1. HfTiV<sub>2</sub>Ga<sub>2</sub> (Amm2, No. 38): DFT-r2SCAN ρ<sub>calc</sub> 8.22 g/cm3, cohesive energy 4.70 eV atom⁻¹, density of states at the Fermi energy 0.79 per eV per atom
2. Li<sub>2</sub>ZnAl (F-43m, No. 216): DFT-r2SCAN ρ<sub>calc</sub> 3.00 g/cm3, formation energy with respect to competing phases -9 meV atom⁻¹, cohesive energy 2.29 eV atom⁻¹, density of states at the Fermi energy 0.23 per eV per atom
3. TiPtSi (F-43m, No. 216): DFT-r2SCAN ρ<sub>calc</sub> 8.91 g/cm3, formation energy with respect to competing phases 12 meV atom⁻¹, cohesive energy 6.07 eV atom⁻¹
4. fluorite-type LuH2 (Fm-3m): DFT-r2SCAN ρ<sub>calc</sub> 9.45 g/cm3, formation energy with respect to competing phases -27 meV atom⁻¹, cohesive energy 3.76 eV atom⁻¹, density of states at the Fermi energy 0.18 per eV per atom [experiment: density 9.22 g/cm³ (fluorite)]
5. BaCdO<sub>2</sub> (R-3m, No. 166): r2SCAN+rVV10 ρ<sub>calc</sub> 5.04 g/cm3, formation energy with respect to competing phases 231 meV atom⁻¹, cohesive energy 4.20 eV atom⁻¹
6. Li<sub>2</sub>ScTl (Fm-3m, No. 225): DFT-r2SCAN ρ<sub>calc</sub> 6.14 g/cm3, formation energy with respect to competing phases 29 meV atom⁻¹, cohesive energy 2.57 eV atom⁻¹, density of states at the Fermi energy 0.22 per eV per atom
7. mercury(II) iodate (P3, No. 143): DFT-PBEsol ρ<sub>calc</sub> 6.49 g/cm3
8. MgNiZnSn (F-43m, No. 216): DFT-r2SCAN ρ<sub>calc</sub> 6.89 g/cm3, formation energy with respect to competing phases 259 meV atom⁻¹, cohesive energy 2.76 eV atom⁻¹, density of states at the Fermi energy 0.32 per eV per atom
9. scandium oxyhydroxide (Cmc2<sub>1</sub>, No. 36): r2SCAN+rVV10 ρ<sub>calc</sub> 3.10 g/cm3, formation energy with respect to competing phases 15 meV atom⁻¹ [experiment: ScO(OH) (orthorhombic, Cmcm): density 3020 kg/m³]
10. ScVC<sub>2</sub> (P-6m2, No. 187): DFT (LDA) ρ<sub>calc</sub> 4.90 g/cm3, density of states at the Fermi energy 0.39 per eV per atom
11. TiCuGaSi (Pmmm, No. 47): r2SCAN+rVV10 ρ<sub>calc</sub> 6.42 g/cm3, cohesive energy 4.60 eV atom⁻¹, density of states at the Fermi energy 0.285 per eV per atom
12. CaMgSn<sub>2</sub>O<sub>6</sub> (R3, No. 146): DFT-r2SCAN ρ<sub>calc</sub> 5.40 g/cm3, formation energy with respect to competing phases 25 meV atom⁻¹, cohesive energy 5.12 eV atom⁻¹
13. ZrAl<sub>3</sub>C<sub>3</sub> (P6<sub>3</sub>/mmc, No. 194): r2SCAN+rVV10 ρ<sub>calc</sub> 4.25 g/cm3, formation energy with respect to competing phases 25 meV atom⁻¹, cohesive energy 6.22 eV atom⁻¹, density of states at the Fermi energy 0.13 per eV per atom
14. V<sub>5</sub>NiGe<sub>2</sub> (I4/mcm, No. 140): DFT-r2SCAN ρ<sub>calc</sub> 7.13 g/cm3, formation energy with respect to competing phases 24 meV atom⁻¹, cohesive energy 4.82 eV atom⁻¹, density of states at the Fermi energy 0.59 per eV per atom
15. YHg<sub>3</sub> (P6<sub>3</sub>/mmc, No. 194): r2SCAN+rVV10 ρ<sub>calc</sub> 12.55 g/cm3, formation energy with respect to competing phases -59 meV atom⁻¹, cohesive energy 2.11 eV atom⁻¹, density of states at the Fermi energy 0.45 per eV per atom
16. NaF3 (R-3m): DFT-r2SCAN ρ<sub>calc</sub> 2.19 g/cm3, formation energy with respect to competing phases 39 meV atom⁻¹, cohesive energy 2.39 eV atom⁻¹
17. delafossite CuNbN<sub>2</sub>: DFT-r2SCAN ρ<sub>calc</sub> 6.18 g/cm3, formation energy with respect to competing phases 137 meV atom⁻¹, cohesive energy 5.56 eV atom⁻¹
18. BaMg<sub>2</sub>Se<sub>3</sub> (Immm, No. 71): r2SCAN+rVV10 ρ<sub>calc</sub> 4.48 g/cm3, formation energy with respect to competing phases 34 meV atom⁻¹, cohesive energy 4.08 eV atom⁻¹
19. LaAl (Pm-3m, No. 221): DFT-r2SCAN ρ<sub>calc</sub> 4.97 g/cm3, cohesive energy 4.14 eV atom⁻¹, density of states at the Fermi energy 0.275 per eV per atom [experiment: LaAl (Cmcm): density 5.145 g/cm³ (X-ray density)]
20. NaInTi2O6 (Pmn21): DFT-r2SCAN ρ<sub>calc</sub> 5.11 g/cm3, formation energy with respect to competing phases 40 meV atom⁻¹, cohesive energy 5.73 eV atom⁻¹
21. ThTe3 (P21/m): r2SCAN+rVV10 ρ<sub>calc</sub> 7.15 g/cm3, formation energy with respect to competing phases -24 meV atom⁻¹, cohesive energy 4.61 eV atom⁻¹ [experiment: density 7.44 g/cm³ (ZrSe3 type, monoclinic, X-ray density, X-ray diffraction)]
22. fluoroperovskite cesium calcium fluoride: r2SCAN+rVV10 ρ<sub>calc</sub> 4.22 g/cm3, formation energy with respect to competing phases -12 meV atom⁻¹, cohesive energy 4.92 eV atom⁻¹
23. LaY (Pmmn, No. 59): DFT-r2SCAN ρ<sub>calc</sub> 5.37 g/cm3, cohesive energy 3.97 eV atom⁻¹, density of states at the Fermi energy 1.481 per eV per atom
24. LiCo<sub>2</sub>FeO<sub>6</sub> (P1, No. 1): r2SCAN+U ρ<sub>calc</sub> 5.04 g/cm3, formation energy with respect to competing phases 114 meV atom⁻¹
25. TaOBr<sub>2</sub> (Pmmn, No. 59): r2SCAN+rVV10 ρ<sub>calc</sub> 6.55 g/cm3, formation energy with respect to competing phases -15 meV atom⁻¹, cohesive energy 5.34 eV atom⁻¹
26. KAlTe<sub>2</sub> (I4/mcm, No. 140): r2SCAN+rVV10 ρ<sub>calc</sub> 4.21 g/cm3, formation energy with respect to competing phases -85 meV atom⁻¹, cohesive energy 3.37 eV atom⁻¹
27. Rb<sub>2</sub>AgRhF<sub>6</sub> (Fm-3m, No. 225): r2SCAN+rVV10 ρ<sub>calc</sub> 5.15 g/cm3, formation energy with respect to competing phases -33 meV atom⁻¹, cohesive energy 3.89 eV atom⁻¹
28. TaNbTe<sub>2</sub>I<sub>2</sub> (Cm, No. 8): r2SCAN+rVV10 ρ<sub>calc</sub> 7.46 g/cm3, formation energy with respect to competing phases 22 meV atom⁻¹, cohesive energy 4.38 eV atom⁻¹, density of states at the Fermi energy 0.28 per eV per atom
29. K<sub>3</sub>OCl (Pnma, No. 62): r2SCAN+rVV10 ρ<sub>calc</sub> 2.14 g/cm3, formation energy with respect to competing phases 24 meV atom⁻¹, cohesive energy 3.01 eV atom⁻¹
30. NaAlSiO<sub>4</sub> (P1, No. 1): r2SCAN+rVV10 ρ<sub>calc</sub> 2.47 g/cm3, formation energy with respect to competing phases 23 meV atom⁻¹, cohesive energy 5.99 eV atom⁻¹ [experiment: NaAlSiO4 (nepheline, P63): density 2.62 g/cm³]
31. K<sub>2</sub>SrBe<sub>2</sub>F<sub>8</sub> (R-3m, No. 166): r2SCAN+rVV10 ρ<sub>calc</sub> 3.35 g/cm3, formation energy with respect to competing phases -5 meV atom⁻¹, cohesive energy 5.08 eV atom⁻¹
32. YZn3 (Pnma): DFT-r2SCAN ρ<sub>calc</sub> 6.56 g/cm3, formation energy with respect to competing phases -4 meV atom⁻¹, cohesive energy 2.54 eV atom⁻¹, density of states at the Fermi energy 0.42 per eV per atom